Relaxed structures from a DFT study of Ar at the (10-11)[1-210] symmetric tilt grain boundary in hcp Ru

They can include metastable forms and reference structures, such as a clean host or a free molecule. Learned potentials proposed many of the starting structures, and made any amorphous part.

A periodic cell (1 Ar and 139 Ru atoms), relaxed in r2SCAN with the first 20 atoms held:
140
Lattice="6.7603 -4.8633 0 6.7603 4.8633 0 0 0 28.8611" pbc="T T T"
Ru 6.084 -2.667 0
Ru 8.788 -2.667 0
Ru 2.028 -0.428 0
Ru 4.732 -0.428 0
Ru 7.436 -0.428 0
Ru 10.14 -0.428 0
Ru 12.844 -0.428 0
Ru 4.732 2.196 0
Ru 7.436 2.196 0
Ru 10.14 2.196 0
Ru 7.436 -4.095 1.885
Ru 3.38 0.768 1.885
Ru 6.084 0.768 1.885
Ru 8.788 0.768 1.885
Ru 11.492 0.768 1.885
Ru 7.436 -4.095 26.977
Ru 3.38 0.768 26.977
Ru 6.084 0.768 26.977
Ru 8.788 0.768 26.977
Ru 11.492 0.768 26.977
Ru 4.731 -1.519 2.271
Ru 7.435 -1.521 2.272
Ru 10.139 -1.519 2.272
Ru 6.083 3.344 2.271
Ru 8.786 3.343 2.272
Ru 6.084 -3.012 3.964
Ru 8.787 -3.011 3.964
Ru 4.733 1.853 3.969
Ru 7.435 1.854 3.97
Ru 10.138 1.853 3.969
Ru 0.675 -0.397 4.289
Ru 3.378 -0.392 4.289
Ru 6.084 -0.394 4.288
Ru 8.786 -0.394 4.289
Ru 11.492 -0.392 4.29
Ru 4.729 -1.883 5.999
Ru 7.435 -1.888 6.011
Ru 10.141 -1.883 6
Ru 6.08 2.984 6.002
Ru 8.789 2.984 6.002
Ru 6.082 -4.122 6.346
Ru 2.026 0.742 6.346
Ru 4.73 0.737 6.348
Ru 10.139 0.737 6.348
Ru 7.434 0.733 6.353
Ru 6.084 -0.757 8.037
Ru 8.785 -0.758 8.037
Ru 3.369 -0.747 8.069
Ru 11.499 -0.746 8.069
Ru 7.435 4.094 8.058
Ru 4.727 -2.994 8.386
Ru 7.433 -3.004 8.419
Ru 3.379 1.869 8.386
Ru 6.082 1.857 8.399
Ru 8.784 1.856 8.4
Ru 2.052 0.346 10.071
Ru 12.816 0.347 10.07
Ru 4.723 0.374 10.115
Ru 7.434 0.358 10.113
Ru 10.145 0.373 10.116
Ru 3.366 -1.883 10.447
Ru 6.056 -1.841 10.383
Ru 8.811 -1.841 10.382
Ru 4.74 2.98 10.447
Ru 7.433 3.007 10.464
Ru 3.45 1.466 12.127
Ru 6.056 1.464 12.145
Ru 8.811 1.464 12.146
Ru 11.418 1.466 12.126
Ar 7.433 -3.214 12.389
Ru 7.432 -0.671 12.511
Ru 2.055 -0.903 12.569
Ru 4.761 -0.848 12.557
Ru 10.105 -0.847 12.556
Ru 6.051 3.96 12.57
Ru 0.673 0.409 14.432
Ru 3.367 0.408 14.41
Ru 6.072 0.405 14.445
Ru 8.793 0.405 14.445
Ru 11.498 0.408 14.41
Ru 7.433 2.645 14.418
Ru 3.388 -2.221 14.469
Ru 4.716 2.643 14.468
Ru 6.034 -2.164 14.658
Ru 8.833 -2.164 14.658
Ru 2.011 -0.75 16.332
Ru 6.094 4.114 16.332
Ru 4.712 -0.753 16.357
Ru 10.154 -0.754 16.357
Ru 7.432 -0.75 16.371
Ru 4.732 -3.358 16.715
Ru 7.433 -3.349 16.737
Ru 3.375 1.505 16.715
Ru 6.078 1.529 16.734
Ru 8.789 1.529 16.734
Ru 3.381 -1.861 18.426
Ru 6.079 -1.86 18.428
Ru 8.788 -1.861 18.428
Ru 4.725 3.002 18.427
Ru 7.434 3.005 18.423
Ru 2.029 0.382 18.755
Ru 4.732 0.385 18.753
Ru 7.433 0.391 18.754
Ru 10.134 0.385 18.753
Ru 12.837 0.382 18.755
Ru 4.728 -2.991 20.465
Ru 7.433 -2.992 20.464
Ru 3.379 1.872 20.465
Ru 6.083 1.878 20.468
Ru 8.784 1.878 20.467
Ru 3.378 -0.746 20.81
Ru 6.083 -0.745 20.814
Ru 8.786 -0.745 20.814
Ru 11.491 -0.746 20.811
Ru 7.434 4.116 20.809
Ru 6.083 -4.115 22.51
Ru 2.026 0.748 22.51
Ru 4.73 0.747 22.512
Ru 7.434 0.748 22.512
Ru 10.138 0.746 22.512
Ru 4.732 -1.875 22.857
Ru 7.435 -1.874 22.856
Ru 10.139 -1.875 22.857
Ru 6.082 2.99 22.858
Ru 8.788 2.99 22.858
Ru 0.675 -0.388 24.573
Ru 3.38 -0.389 24.573
Ru 6.084 -0.388 24.572
Ru 8.787 -0.388 24.572
Ru 11.491 -0.389 24.573
Ru 6.083 -3.007 24.894
Ru 8.788 -3.007 24.894
Ru 4.732 1.857 24.894
Ru 7.436 1.858 24.894
Ru 10.139 1.857 24.894
Ru 4.73 -1.518 26.589
Ru 7.435 -1.519 26.589
Ru 10.139 -1.518 26.589
Ru 6.082 3.346 26.589
Ru 8.787 3.346 26.589

A periodic cell (1 Ar and 139 Ru atoms), relaxed in r2SCAN with the first 20 atoms held:
140
Lattice="6.7603 -4.8633 0 6.7603 4.8633 0 0 0 28.8611" pbc="T T T"
Ru 6.084 -2.667 0
Ru 8.788 -2.667 0
Ru 2.028 -0.428 0
Ru 4.732 -0.428 0
Ru 7.436 -0.428 0
Ru 10.14 -0.428 0
Ru 12.844 -0.428 0
Ru 4.732 2.196 0
Ru 7.436 2.196 0
Ru 10.14 2.196 0
Ru 7.436 -4.095 1.885
Ru 3.38 0.768 1.885
Ru 6.084 0.768 1.885
Ru 8.788 0.768 1.885
Ru 11.492 0.768 1.885
Ru 7.436 -4.095 26.977
Ru 3.38 0.768 26.977
Ru 6.084 0.768 26.977
Ru 8.788 0.768 26.977
Ru 11.492 0.768 26.977
Ru 4.731 -1.518 2.271
Ru 7.434 -1.518 2.272
Ru 10.138 -1.518 2.271
Ru 6.082 3.344 2.272
Ru 8.786 3.345 2.271
Ru 6.083 -3.007 3.969
Ru 8.788 -3.008 3.965
Ru 4.731 1.855 3.965
Ru 7.435 1.855 3.965
Ru 10.139 1.855 3.965
Ru 0.674 -0.39 4.287
Ru 3.379 -0.392 4.286
Ru 6.083 -0.392 4.287
Ru 8.787 -0.392 4.286
Ru 11.492 -0.391 4.287
Ru 4.731 -1.879 6
Ru 7.434 -1.879 6
Ru 10.14 -1.878 6.002
Ru 6.082 2.986 6.004
Ru 8.786 2.985 6.002
Ru 6.082 -4.125 6.35
Ru 2.025 0.743 6.346
Ru 4.731 0.744 6.346
Ru 7.432 0.745 6.346
Ru 10.139 0.742 6.346
Ru 11.487 -0.75 8.045
Ru 3.378 -0.749 8.041
Ru 8.787 -0.749 8.041
Ru 7.439 4.113 8.045
Ru 6.083 -0.755 8.053
Ru 4.729 -2.989 8.388
Ru 7.435 -2.989 8.388
Ru 3.377 1.868 8.39
Ru 6.082 1.867 8.396
Ru 8.786 1.868 8.39
Ru 2.027 0.385 10.117
Ru 4.73 0.383 10.094
Ru 7.434 0.382 10.094
Ru 10.136 0.386 10.117
Ru 12.842 0.367 10.111
Ru 3.374 -1.867 10.424
Ru 6.081 -1.874 10.445
Ru 8.789 -1.868 10.424
Ru 4.723 2.993 10.434
Ru 7.439 2.993 10.433
Ru 7.462 -3.402 12.079
Ru 6.082 1.513 12.128
Ru 11.463 1.461 12.079
Ru 3.366 1.517 12.159
Ru 8.798 1.517 12.158
Ru 4.703 -0.705 12.421
Ru 7.459 -0.705 12.422
Ru 2.033 -0.793 12.54
Ru 10.128 -0.794 12.541
Ru 6.081 4.1 12.545
Ru 3.263 -2.256 14.43
Ru 8.9 -2.256 14.431
Ar 6.08 -2.167 14.432
Ru 3.423 0.338 14.43
Ru 8.74 0.339 14.43
Ru 0.689 0.387 14.431
Ru 6.081 0.428 14.431
Ru 11.473 0.386 14.431
Ru 4.707 2.63 14.431
Ru 7.456 2.631 14.432
Ru 2.034 -0.794 16.32
Ru 10.128 -0.794 16.319
Ru 6.08 4.1 16.316
Ru 4.702 -0.704 16.44
Ru 7.459 -0.706 16.44
Ru 3.366 1.517 16.703
Ru 6.082 1.514 16.733
Ru 8.798 1.517 16.704
Ru 7.462 -3.401 16.782
Ru 11.462 1.462 16.783
Ru 3.375 -1.867 18.437
Ru 6.081 -1.874 18.416
Ru 8.789 -1.868 18.437
Ru 4.723 2.993 18.428
Ru 7.439 2.993 18.428
Ru 2.027 0.384 18.744
Ru 10.136 0.385 18.744
Ru 12.842 0.367 18.75
Ru 4.73 0.382 18.769
Ru 7.434 0.382 18.768
Ru 4.729 -2.99 20.473
Ru 7.435 -2.99 20.473
Ru 3.377 1.867 20.471
Ru 6.082 1.866 20.465
Ru 8.786 1.867 20.471
Ru 3.378 -0.75 20.82
Ru 6.082 -0.756 20.808
Ru 11.486 -0.751 20.817
Ru 8.787 -0.749 20.82
Ru 7.438 4.113 20.817
Ru 6.082 -4.125 22.512
Ru 2.026 0.743 22.515
Ru 4.732 0.745 22.515
Ru 7.433 0.745 22.515
Ru 10.139 0.743 22.515
Ru 4.731 -1.879 22.862
Ru 7.435 -1.879 22.862
Ru 10.14 -1.877 22.86
Ru 6.083 2.986 22.858
Ru 8.786 2.986 22.859
Ru 0.675 -0.39 24.575
Ru 3.379 -0.391 24.576
Ru 6.083 -0.392 24.575
Ru 8.787 -0.392 24.576
Ru 11.492 -0.39 24.575
Ru 6.083 -3.008 24.893
Ru 8.788 -3.008 24.897
Ru 4.731 1.855 24.896
Ru 7.435 1.856 24.897
Ru 10.139 1.855 24.897
Ru 4.731 -1.519 26.59
Ru 7.435 -1.519 26.59
Ru 10.138 -1.519 26.591
Ru 6.082 3.343 26.59
Ru 8.787 3.344 26.591

A periodic cell (1 Ar and 139 Ru atoms), relaxed in r2SCAN with the first 20 atoms held:
140
Lattice="6.7603 -4.8633 0 6.7603 4.8633 0 0 0 28.8611" pbc="T T T"
Ru 6.084 -2.667 0
Ru 8.788 -2.667 0
Ru 2.028 -0.428 0
Ru 4.732 -0.428 0
Ru 7.436 -0.428 0
Ru 10.14 -0.428 0
Ru 12.844 -0.428 0
Ru 4.732 2.196 0
Ru 7.436 2.196 0
Ru 10.14 2.196 0
Ru 7.436 -4.095 1.885
Ru 3.38 0.768 1.885
Ru 6.084 0.768 1.885
Ru 8.788 0.768 1.885
Ru 11.492 0.768 1.885
Ru 7.436 -4.095 26.977
Ru 3.38 0.768 26.977
Ru 6.084 0.768 26.977
Ru 8.788 0.768 26.977
Ru 11.492 0.768 26.977
Ru 4.73 -1.52 2.271
Ru 7.435 -1.519 2.275
Ru 10.139 -1.519 2.272
Ru 6.082 3.344 2.271
Ru 8.787 3.344 2.271
Ru 6.083 -3.01 3.967
Ru 8.789 -3.01 3.967
Ru 4.732 1.854 3.966
Ru 7.436 1.855 3.968
Ru 10.139 1.854 3.966
Ru 0.675 -0.39 4.291
Ru 3.379 -0.392 4.288
Ru 6.083 -0.394 4.288
Ru 8.787 -0.394 4.288
Ru 11.491 -0.392 4.288
Ru 4.729 -1.885 6.006
Ru 7.435 -1.88 6.001
Ru 10.142 -1.885 6.006
Ru 6.08 2.982 6.004
Ru 8.79 2.982 6.004
Ru 6.083 -4.126 6.345
Ru 2.026 0.737 6.346
Ru 4.729 0.738 6.344
Ru 10.139 0.738 6.344
Ru 7.434 0.738 6.354
Ru 6.076 -0.745 8.038
Ru 8.794 -0.746 8.038
Ru 3.381 -0.761 8.053
Ru 11.489 -0.76 8.053
Ru 7.435 4.098 8.053
Ru 4.741 -2.996 8.408
Ru 7.434 -3.005 8.397
Ru 3.367 1.867 8.408
Ru 6.079 1.864 8.395
Ru 8.789 1.864 8.396
Ru 2.031 0.355 10.113
Ru 4.746 0.378 10.144
Ru 7.434 0.419 10.084
Ru 10.122 0.377 10.144
Ru 12.837 0.355 10.113
Ru 3.382 -1.869 10.443
Ru 6.036 -1.903 10.362
Ru 8.831 -1.903 10.362
Ru 4.726 2.994 10.443
Ru 7.434 2.973 10.463
Ru 7.434 -3.512 12.092
Ru 4.756 -3.337 12.162
Ru 3.352 1.527 12.162
Ru 6.071 1.532 12.156
Ru 8.797 1.534 12.157
Ar 7.435 -1.147 12.544
Ru 4.643 -0.77 12.55
Ru 10.224 -0.769 12.549
Ru 2.057 -0.797 12.553
Ru 6.048 4.065 12.552
Ru 0.673 0.412 14.441
Ru 3.38 0.399 14.444
Ru 6.09 0.419 14.444
Ru 8.777 0.418 14.444
Ru 11.487 0.399 14.444
Ru 3.38 -2.219 14.471
Ru 4.726 2.645 14.471
Ru 7.434 2.636 14.453
Ru 6.022 -2.247 14.659
Ru 8.844 -2.248 14.66
Ru 2.016 -0.77 16.335
Ru 7.431 -0.757 16.343
Ru 6.089 4.093 16.336
Ru 4.717 -0.746 16.369
Ru 10.148 -0.747 16.368
Ru 7.433 -3.351 16.729
Ru 4.734 -3.339 16.716
Ru 3.372 1.525 16.715
Ru 6.083 1.52 16.724
Ru 8.784 1.52 16.724
Ru 3.38 -1.861 18.43
Ru 6.083 -1.858 18.434
Ru 8.784 -1.858 18.435
Ru 4.726 3.003 18.43
Ru 7.434 2.994 18.419
Ru 7.433 0.387 18.746
Ru 2.031 0.382 18.755
Ru 4.731 0.382 18.762
Ru 10.135 0.383 18.762
Ru 12.835 0.382 18.756
Ru 4.729 -2.99 20.465
Ru 7.433 -2.996 20.466
Ru 3.377 1.873 20.465
Ru 6.083 1.873 20.468
Ru 8.784 1.873 20.468
Ru 3.376 -0.748 20.81
Ru 6.084 -0.747 20.816
Ru 8.785 -0.747 20.816
Ru 11.492 -0.748 20.81
Ru 7.434 4.114 20.806
Ru 6.083 -4.118 22.511
Ru 2.025 0.746 22.511
Ru 4.73 0.746 22.513
Ru 7.434 0.746 22.513
Ru 10.138 0.746 22.513
Ru 4.731 -1.876 22.858
Ru 7.435 -1.875 22.857
Ru 10.139 -1.875 22.858
Ru 6.082 2.989 22.859
Ru 8.787 2.989 22.859
Ru 0.675 -0.389 24.574
Ru 3.38 -0.388 24.574
Ru 6.084 -0.389 24.573
Ru 8.787 -0.389 24.573
Ru 11.49 -0.389 24.574
Ru 6.083 -3.007 24.895
Ru 8.787 -3.007 24.896
Ru 4.731 1.857 24.894
Ru 7.435 1.857 24.895
Ru 10.139 1.857 24.894
Ru 4.73 -1.519 26.589
Ru 7.435 -1.519 26.59
Ru 10.14 -1.519 26.59
Ru 6.083 3.345 26.59
Ru 8.787 3.345 26.589

A periodic cell (1 Ar and 139 Ru atoms), relaxed in r2SCAN with the first 20 atoms held:
140
Lattice="6.7603 -4.8633 0 6.7603 4.8633 0 0 0 28.8611" pbc="T T T"
Ru 6.084 -2.667 0
Ru 8.788 -2.667 0
Ru 2.028 -0.428 0
Ru 4.732 -0.428 0
Ru 7.436 -0.428 0
Ru 10.14 -0.428 0
Ru 12.844 -0.428 0
Ru 4.732 2.196 0
Ru 7.436 2.196 0
Ru 10.14 2.196 0
Ru 7.436 -4.095 1.885
Ru 3.38 0.768 1.885
Ru 6.084 0.768 1.885
Ru 8.788 0.768 1.885
Ru 11.492 0.768 1.885
Ru 7.436 -4.095 26.977
Ru 3.38 0.768 26.977
Ru 6.084 0.768 26.977
Ru 8.788 0.768 26.977
Ru 11.492 0.768 26.977
Ru 4.731 -1.519 2.275
Ru 7.434 -1.518 2.275
Ru 10.138 -1.519 2.275
Ru 6.082 3.343 2.273
Ru 8.787 3.343 2.273
Ru 6.082 -3.009 3.969
Ru 8.788 -3.009 3.969
Ru 4.731 1.854 3.971
Ru 7.435 1.855 3.973
Ru 10.139 1.854 3.971
Ru 0.675 -0.39 4.294
Ru 3.378 -0.392 4.291
Ru 6.083 -0.392 4.291
Ru 8.786 -0.392 4.291
Ru 11.492 -0.393 4.291
Ru 4.731 -1.878 6.009
Ru 7.434 -1.879 6.008
Ru 10.138 -1.878 6.01
Ru 6.082 2.984 6.008
Ru 8.787 2.984 6.008
Ru 6.08 -4.123 6.352
Ru 2.026 0.741 6.352
Ru 4.731 0.742 6.358
Ru 7.434 0.743 6.358
Ru 10.137 0.742 6.357
Ru 3.378 -0.755 8.059
Ru 6.081 -0.754 8.056
Ru 8.787 -0.755 8.056
Ru 11.489 -0.755 8.059
Ru 7.434 4.11 8.052
Ru 4.73 -2.997 8.399
Ru 7.433 -2.997 8.404
Ru 3.377 1.867 8.398
Ru 6.081 1.866 8.398
Ru 8.785 1.866 8.398
Ru 2.026 0.388 10.114
Ru 4.731 0.379 10.117
Ru 7.433 0.378 10.125
Ru 10.136 0.379 10.117
Ru 12.84 0.387 10.114
Ru 6.079 -1.867 10.439
Ru 8.787 -1.866 10.439
Ru 3.363 -1.86 10.458
Ru 4.744 3.003 10.458
Ru 7.434 2.991 10.454
Ru 7.433 -3.332 12.11
Ru 6.08 1.496 12.149
Ru 8.786 1.496 12.149
Ru 4.743 -3.367 12.15
Ru 3.363 1.497 12.15
Ru 2.095 -0.813 12.459
Ru 4.738 -0.781 12.515
Ru 10.127 -0.78 12.515
Ru 6.01 4.051 12.459
Ru 7.432 -0.785 12.559
Ru 3.348 -2.162 14.431
Ru 6.075 -2.128 14.431
Ru 8.789 -2.128 14.431
Ar 0.677 0.323 14.431
Ru 3.448 0.429 14.431
Ru 6.043 0.41 14.431
Ru 8.822 0.409 14.431
Ru 11.419 0.43 14.43
Ru 7.433 2.547 14.429
Ru 4.756 2.701 14.432
Ru 4.738 -0.781 16.346
Ru 7.432 -0.784 16.302
Ru 10.127 -0.781 16.346
Ru 2.095 -0.812 16.403
Ru 6.01 4.052 16.403
Ru 4.743 -3.366 16.711
Ru 3.363 1.497 16.711
Ru 6.081 1.497 16.713
Ru 8.786 1.497 16.712
Ru 7.433 -3.33 16.753
Ru 3.363 -1.859 18.403
Ru 6.079 -1.866 18.423
Ru 8.787 -1.865 18.423
Ru 4.744 3.004 18.403
Ru 7.434 2.993 18.407
Ru 2.026 0.387 18.748
Ru 4.731 0.38 18.744
Ru 7.433 0.378 18.736
Ru 10.136 0.379 18.744
Ru 12.839 0.387 18.748
Ru 4.73 -2.997 20.463
Ru 7.433 -2.998 20.457
Ru 3.377 1.867 20.463
Ru 6.081 1.866 20.463
Ru 8.785 1.866 20.463
Ru 3.379 -0.755 20.802
Ru 6.081 -0.754 20.806
Ru 8.787 -0.754 20.806
Ru 11.489 -0.755 20.802
Ru 7.434 4.111 20.81
Ru 6.081 -4.123 22.509
Ru 2.027 0.741 22.509
Ru 4.731 0.743 22.504
Ru 7.434 0.744 22.504
Ru 10.138 0.743 22.504
Ru 4.731 -1.877 22.852
Ru 7.435 -1.878 22.854
Ru 10.139 -1.877 22.852
Ru 6.083 2.985 22.854
Ru 8.787 2.985 22.854
Ru 0.675 -0.389 24.568
Ru 3.378 -0.391 24.571
Ru 6.083 -0.391 24.571
Ru 8.787 -0.391 24.571
Ru 11.492 -0.391 24.571
Ru 6.082 -3.009 24.893
Ru 8.788 -3.009 24.893
Ru 4.731 1.854 24.891
Ru 7.435 1.856 24.889
Ru 10.139 1.854 24.891
Ru 4.73 -1.519 26.587
Ru 7.435 -1.518 26.586
Ru 10.139 -1.519 26.587
Ru 6.082 3.343 26.589
Ru 8.787 3.342 26.589

A periodic cell (1 Ar and 140 Ru atoms), relaxed in r2SCAN with the first 20 atoms held:
141
Lattice="6.7603 -4.8633 0 6.7603 4.8633 0 0 0 28.8611" pbc="T T T"
Ru 6.084 -2.667 0
Ru 8.788 -2.667 0
Ru 2.028 -0.428 0
Ru 4.732 -0.428 0
Ru 7.436 -0.428 0
Ru 10.14 -0.428 0
Ru 12.844 -0.428 0
Ru 4.732 2.196 0
Ru 7.436 2.196 0
Ru 10.14 2.196 0
Ru 7.436 -4.095 1.885
Ru 3.38 0.768 1.885
Ru 6.084 0.768 1.885
Ru 8.788 0.768 1.885
Ru 11.492 0.768 1.885
Ru 7.436 -4.095 26.977
Ru 3.38 0.768 26.977
Ru 6.084 0.768 26.977
Ru 8.788 0.768 26.977
Ru 11.492 0.768 26.977
Ru 4.731 -1.518 2.263
Ru 7.435 -1.519 2.262
Ru 10.139 -1.519 2.262
Ru 6.083 3.345 2.263
Ru 8.787 3.345 2.263
Ru 7.436 1.856 3.95
Ru 6.084 -3.008 3.951
Ru 8.788 -3.008 3.952
Ru 4.731 1.856 3.952
Ru 10.139 1.856 3.95
Ru 0.675 -0.39 4.273
Ru 3.379 -0.39 4.273
Ru 6.084 -0.391 4.274
Ru 8.787 -0.391 4.275
Ru 11.49 -0.391 4.273
Ru 4.731 -1.878 5.977
Ru 7.436 -1.879 5.981
Ru 10.138 -1.879 5.981
Ru 6.082 2.986 5.976
Ru 8.787 2.987 5.978
Ru 6.082 -4.12 6.324
Ru 2.026 0.74 6.328
Ru 4.731 0.743 6.324
Ru 7.437 0.746 6.321
Ru 10.136 0.747 6.322
Ru 3.379 -0.751 8.02
Ru 11.488 -0.75 8.01
Ru 6.086 -0.75 8.01
Ru 8.787 -0.745 8.019
Ru 7.434 4.113 8.021
Ru 4.725 -2.992 8.356
Ru 7.435 -2.995 8.364
Ru 3.376 1.868 8.364
Ru 6.086 1.872 8.355
Ru 8.786 1.881 8.363
Ru 2.025 0.37 10.069
Ru 4.747 0.37 10.053
Ru 7.434 0.388 10.058
Ru 10.138 0.388 10.058
Ru 12.825 0.371 10.053
Ru 3.378 -1.867 10.406
Ru 6.076 -1.867 10.375
Ru 8.785 -1.86 10.386
Ru 4.735 2.995 10.374
Ru 7.433 2.996 10.406
Ru 7.374 -3.399 12.041
Ru 3.438 1.465 12.041
Ru 4.75 -3.329 12.114
Ru 6.061 1.534 12.114
Ru 8.786 1.518 12.117
Ru 7.354 -0.705 12.391
Ru 10.215 -0.705 12.391
Ru 2.025 -0.782 12.515
Ru 4.731 -0.756 12.502
Ru 6.079 4.107 12.503
Ru 8.785 -2.231 13.719
Ru 6.068 -2.22 14.343
Ru 4.742 2.643 14.342
Ru 3.367 -2.242 14.411
Ru 0.659 0.396 14.398
Ru 3.39 0.396 14.398
Ru 6.086 0.402 14.415
Ru 8.785 0.358 14.405
Ru 11.484 0.403 14.415
Ru 7.443 2.621 14.411
Ar 8.785 -2.266 15.825
Ru 2.024 -0.793 16.304
Ru 4.749 -0.818 16.296
Ru 6.059 4.044 16.297
Ru 7.311 -0.637 16.445
Ru 10.257 -0.637 16.445
Ru 4.742 -3.345 16.744
Ru 6.069 1.518 16.744
Ru 8.785 1.527 16.711
Ru 7.268 -3.503 16.845
Ru 3.542 1.361 16.845
Ru 3.373 -1.876 18.438
Ru 7.437 2.987 18.438
Ru 6.068 -1.876 18.486
Ru 8.785 -1.864 18.534
Ru 4.743 2.987 18.486
Ru 2.025 0.345 18.796
Ru 4.752 0.361 18.805
Ru 7.429 0.384 18.8
Ru 10.142 0.384 18.8
Ru 12.818 0.361 18.806
Ru 4.727 -3 20.507
Ru 7.437 -3.002 20.494
Ru 3.374 1.862 20.494
Ru 6.084 1.863 20.506
Ru 8.785 1.874 20.492
Ru 3.382 -0.759 20.837
Ru 7.429 4.104 20.837
Ru 6.089 -0.76 20.861
Ru 11.483 -0.76 20.86
Ru 8.786 -0.747 20.852
Ru 6.08 -4.128 22.539
Ru 2.026 0.734 22.537
Ru 4.733 0.736 22.539
Ru 7.438 0.741 22.54
Ru 10.135 0.741 22.539
Ru 4.73 -1.883 22.886
Ru 7.434 -1.887 22.881
Ru 10.139 -1.887 22.881
Ru 6.084 2.981 22.886
Ru 8.787 2.984 22.881
Ru 0.675 -0.394 24.588
Ru 3.379 -0.395 24.588
Ru 6.084 -0.394 24.59
Ru 8.788 -0.396 24.589
Ru 11.49 -0.394 24.59
Ru 6.084 -3.011 24.911
Ru 8.787 -3.012 24.909
Ru 4.73 1.852 24.911
Ru 7.436 1.853 24.911
Ru 10.139 1.853 24.911
Ru 4.731 -1.52 26.599
Ru 7.435 -1.521 26.599
Ru 10.138 -1.521 26.599
Ru 6.082 3.343 26.6
Ru 8.787 3.342 26.599

A slab (1 Ar and 140 Ru atoms), relaxed in r2SCAN with the first 20 atoms held:
141
Lattice="6.7603 -4.8633 0 6.7603 4.8633 0 0 0 39.89" pbc="T T F"
Ru 7.432 -4.081 17.035
Ru 3.376 0.782 17.035
Ru 6.08 0.782 17.035
Ru 8.784 0.782 17.035
Ru 11.488 0.782 17.035
Ru 6.08 -2.662 18.92
Ru 8.784 -2.662 18.92
Ru 2.024 -0.418 18.92
Ru 4.728 -0.418 18.92
Ru 7.432 -0.418 18.92
Ru 10.136 -0.418 18.92
Ru 12.84 -0.418 18.92
Ru 4.728 2.201 18.92
Ru 7.432 2.201 18.92
Ru 10.136 2.201 18.92
Ru 7.432 -4.086 20.806
Ru 3.376 0.777 20.806
Ru 6.08 0.777 20.806
Ru 8.784 0.777 20.806
Ru 11.488 0.777 20.806
Ar 6.01 3.687 3.129
Ru 2.026 -0.716 6.504
Ru 4.727 -0.718 6.504
Ru 7.432 -0.718 6.504
Ru 10.133 -0.716 6.505
Ru 6.079 4.144 6.497
Ru 4.726 -3.373 6.784
Ru 7.432 -3.373 6.783
Ru 3.375 1.489 6.783
Ru 6.079 1.485 6.785
Ru 8.782 1.489 6.783
Ru 3.374 -1.84 8.44
Ru 6.079 -1.841 8.44
Ru 8.783 -1.84 8.44
Ru 4.727 3.024 8.439
Ru 7.43 3.024 8.439
Ru 2.021 0.398 8.765
Ru 4.726 0.397 8.765
Ru 7.43 0.398 8.765
Ru 10.134 0.398 8.765
Ru 12.838 0.396 8.762
Ru 4.727 -2.984 10.515
Ru 7.431 -2.984 10.515
Ru 3.375 1.879 10.515
Ru 6.079 1.879 10.515
Ru 8.783 1.879 10.515
Ru 3.375 -0.74 10.854
Ru 6.08 -0.74 10.854
Ru 8.783 -0.74 10.854
Ru 11.488 -0.74 10.854
Ru 7.431 4.123 10.853
Ru 6.079 -4.108 12.553
Ru 2.023 0.755 12.553
Ru 4.728 0.755 12.553
Ru 7.431 0.755 12.553
Ru 10.136 0.755 12.553
Ru 4.727 -1.864 12.904
Ru 7.431 -1.864 12.904
Ru 10.136 -1.864 12.903
Ru 6.079 2.999 12.903
Ru 8.783 2.999 12.903
Ru 0.671 -0.38 14.626
Ru 3.375 -0.38 14.626
Ru 6.08 -0.38 14.626
Ru 8.784 -0.38 14.626
Ru 11.488 -0.38 14.626
Ru 6.08 -2.996 14.942
Ru 8.784 -2.996 14.942
Ru 4.728 1.867 14.942
Ru 7.432 1.867 14.942
Ru 10.136 1.867 14.942
Ru 4.727 -1.507 16.642
Ru 7.431 -1.507 16.642
Ru 10.135 -1.507 16.642
Ru 6.079 3.356 16.642
Ru 8.783 3.356 16.642
Ru 4.727 -1.509 21.198
Ru 7.432 -1.509 21.198
Ru 10.136 -1.509 21.198
Ru 6.079 3.355 21.198
Ru 8.784 3.355 21.198
Ru 6.08 -2.999 22.897
Ru 8.784 -2.999 22.897
Ru 4.728 1.864 22.897
Ru 7.432 1.864 22.897
Ru 10.136 1.864 22.897
Ru 0.672 -0.382 23.218
Ru 3.376 -0.382 23.218
Ru 6.08 -0.382 23.218
Ru 8.784 -0.382 23.218
Ru 11.488 -0.382 23.218
Ru 4.728 -1.869 24.939
Ru 7.432 -1.869 24.939
Ru 10.136 -1.869 24.939
Ru 6.08 2.994 24.939
Ru 8.784 2.994 24.939
Ru 6.079 -4.112 25.283
Ru 2.023 0.751 25.283
Ru 4.727 0.751 25.283
Ru 7.431 0.751 25.283
Ru 10.136 0.751 25.283
Ru 3.376 -0.741 26.991
Ru 6.08 -0.741 26.991
Ru 8.784 -0.741 26.991
Ru 11.488 -0.741 26.991
Ru 7.432 4.122 26.991
Ru 4.728 -2.986 27.335
Ru 7.432 -2.986 27.335
Ru 3.376 1.877 27.335
Ru 6.08 1.877 27.335
Ru 8.784 1.877 27.335
Ru 2.024 0.383 29.038
Ru 4.728 0.383 29.038
Ru 7.432 0.383 29.038
Ru 10.136 0.383 29.038
Ru 12.84 0.383 29.038
Ru 3.375 -1.861 29.379
Ru 6.079 -1.861 29.379
Ru 8.783 -1.861 29.379
Ru 4.727 3.002 29.379
Ru 7.431 3.002 29.379
Ru 4.726 -3.342 31.128
Ru 7.43 -3.342 31.128
Ru 3.374 1.521 31.128
Ru 6.078 1.521 31.128
Ru 8.782 1.521 31.128
Ru 2.023 -0.716 31.452
Ru 4.727 -0.716 31.452
Ru 7.431 -0.716 31.452
Ru 10.135 -0.716 31.452
Ru 6.079 4.147 31.452
Ru 3.375 -2.251 33.109
Ru 6.079 -2.251 33.109
Ru 8.783 -2.251 33.109
Ru 4.727 2.612 33.109
Ru 7.431 2.612 33.109
Ru 0.671 0.405 33.39
Ru 3.376 0.405 33.39
Ru 6.08 0.405 33.39
Ru 8.784 0.405 33.39
Ru 11.488 0.405 33.39
